FeCuK2F6 (space group Fm-3m) | r2SCAN+U | ρ 3.75 g/cm3 | E_compound − E_competing phases 58 meV atom⁻¹
Fe2CuS3Br (space group Cm) | r²SCAN | ρ 3.94 g/cm3 | E_compound − E_competing phases 81 meV atom⁻¹ | atomisation energy per atom 3.84 eV atom⁻¹
Pb2BaF6 (space group P-3m1) | PBE | ρ 5.81 g/cm3 | E_compound − E_competing phases 137 meV atom⁻¹ | atomisation energy per atom 4.38 eV atom⁻¹
Fe4Rb2O7 (space group P-31m) | r²SCAN | ρ 5.10 g/cm3 | E_compound − E_competing phases 30 meV atom⁻¹ | atomisation energy per atom 4.80 eV atom⁻¹
TiCa2O4 (space group I4/mmm) | r²SCAN | ρ 3.69 g/cm3 | E_compound − E_competing phases 44 meV atom⁻¹ | atomisation energy per atom 6.22 eV atom⁻¹
MgSiO3 (space group R-3c) | PBE | ρ 3.90 g/cm3 | E_compound − E_competing phases 255 meV atom⁻¹ | atomisation energy per atom 5.63 eV atom⁻¹ [expt.: MgSiO3 (enstatite, Pbca): density = 3190 kg/m³]
MoAlCl6 (space group P-1) | r2SCAN+rVV10 | ρ 3.10 g/cm3 | atomisation energy per atom 3.76 eV atom⁻¹
LiMn2FeO4 (space group I-4) | r²SCAN | ρ 4.18 g/cm3 | E_compound − E_competing phases 13 meV atom⁻¹ | atomisation energy per atom 4.93 eV atom⁻¹
Np2AsTe (space group P4/mmm) | PBE | ρ 10.11 g/cm3 | E_compound − E_competing phases 80 meV atom⁻¹ | atomisation energy per atom 4.54 eV atom⁻¹ | density of states at the Fermi energy 2.83 per eV per atom
Co3S8 (space group R-3) | r²SCAN | ρ 4.37 g/cm3 | E_compound − E_competing phases 14 meV atom⁻¹ | atomisation energy per atom 3.80 eV atom⁻¹ | density of states at the Fermi energy 0.18 per eV per atom
FrSbPo2 (space group R-3m) | r2SCAN+rVV10 | ρ 7.46 g/cm3 | E_compound − E_competing phases 50 meV atom⁻¹
Cs3AcI6 (space group R-3c) | PBE | ρ 3.81 g/cm3 | E_compound − E_competing phases -23 meV atom⁻¹ | atomisation energy per atom 2.97 eV atom⁻¹
Nb2Zn3Cs2S9 (space group P1) | r²SCAN | ρ 3.32 g/cm3 | E_compound − E_competing phases 72 meV atom⁻¹
SnZnLa (space group P6_3/mmc) | r²SCAN | ρ 6.77 g/cm3 | E_compound − E_competing phases 45 meV atom⁻¹ | atomisation energy per atom 3.61 eV atom⁻¹ | density of states at the Fermi energy 0.65 per eV per atom
SnZnCa (space group P6_3mc) | r²SCAN | ρ 5.26 g/cm3 | E_compound − E_competing phases -59 meV atom⁻¹ | atomisation energy per atom 2.86 eV atom⁻¹ | density of states at the Fermi energy 0.09 per eV per atom
MnCO3 (space group P2/c) | r2SCAN+U+rVV10 | ρ 3.61 g/cm3 | E_compound − E_competing phases 39 meV atom⁻¹ [expt.: MnCO3 (hexagonal, R-3c): density = 3.7 g/cm³ (298 K)]
NaCl-type NaBr | r2SCAN+rVV10 | ρ 3.33 g/cm3 | E_compound − E_competing phases -457 meV atom⁻¹ | atomisation energy per atom 3.11 eV atom⁻¹ [expt.: density = 3.203 g/cm³ (rock salt, 298 K, X-ray density), cohesive energy = 3 eV per atom (NaCl type)]
RuP4H4 (space group C2/c) | r²SCAN | ρ 3.38 g/cm3 | E_compound − E_competing phases 49 meV atom⁻¹ | atomisation energy per atom 3.49 eV atom⁻¹
UAsSe (space group P4/nmm) | r²SCAN | ρ 9.37 g/cm3 | E_compound − E_competing phases -77 meV atom⁻¹ | atomisation energy per atom 4.96 eV atom⁻¹ | density of states at the Fermi energy 0.54 per eV per atom [expt.: density = 9.831 g/cm³ (PbFCl type, X-ray diffraction)]
LiLa2MoO6 (space group P21/c) | r2SCAN+U | ρ 6.27 g/cm3 | E_compound − E_competing phases -4 meV atom⁻¹
VCrZnO5 (space group C2/c) | r2SCAN+U | ρ 4.34 g/cm3
PbMg(TeO3)2 (space group P-3m1) | r²SCAN | ρ 5.06 g/cm3 | atomisation energy per atom 3.98 eV atom⁻¹
RhFeO4 (space group Cmmm) | r2SCAN+U | ρ 5.90 g/cm3 | E_compound − E_competing phases 62 meV atom⁻¹ | density of states at the Fermi energy 0.05 per eV per atom
Nb2Ir6B (space group Fm-3m) | r²SCAN | ρ 17.63 g/cm3 | E_compound − E_competing phases 97 meV atom⁻¹ | atomisation energy per atom 7.40 eV atom⁻¹ | density of states at the Fermi energy 0.51 per eV per atom
CoCl2 (space group Pbca) | PBE | ρ 3.11 g/cm3 | atomisation energy per atom 3.16 eV atom⁻¹ [expt.: CoCl2 (R-3m): cohesive energy = 3.42 eV per atom (heats of formation); CoCl2 (hexagonal, R-3m): density = 3.36 g/cm³ (298 K)]
MgSO4 (space group Cmcm) | r2SCAN+rVV10 | ρ 3.07 g/cm3 | E_compound − E_competing phases -92 meV atom⁻¹ | atomisation energy per atom 4.89 eV atom⁻¹ [expt.: density = 2.93 g/cm³; MgSO4 (phase not stated): cohesive energy = 2708.1 kJ/mol (298 K)]
VAgK2S4 (space group Fddd) | r2SCAN+rVV10 | ρ 2.94 g/cm3 | E_compound − E_competing phases 43 meV atom⁻¹ | atomisation energy per atom 3.84 eV atom⁻¹
UYO4 (space group I4_1/amd) | r2SCAN+U | ρ 8.51 g/cm3 | E_compound − E_competing phases 29 meV atom⁻¹
Pu2La3Sb3 (space group P6_3/mcm) | PBE | ρ 8.35 g/cm3 | E_compound − E_competing phases 89 meV atom⁻¹ | atomisation energy per atom 4.30 eV atom⁻¹ | density of states at the Fermi energy 1.51 per eV per atom
MoW2O2Br11 (space group P1) | r2SCAN+rVV10 | ρ 4.96 g/cm3 | E_compound − E_competing phases 21 meV atom⁻¹ | atomisation energy per atom 3.72 eV atom⁻¹
AlPO4 (space group Cmcm) | r²SCAN | ρ 3.50 g/cm3 | E_compound − E_competing phases 55 meV atom⁻¹ | atomisation energy per atom 5.86 eV atom⁻¹ [expt.: AlPO4 (phase not stated): density = 2.57 g/cm³ (single crystal)]
Ag3La2Ba2O8 (space group I4/mmm) | r²SCAN | ρ 6.94 g/cm3 | E_compound − E_competing phases 5 meV atom⁻¹ | atomisation energy per atom 5.02 eV atom⁻¹ | density of states at the Fermi energy 0.12 per eV per atom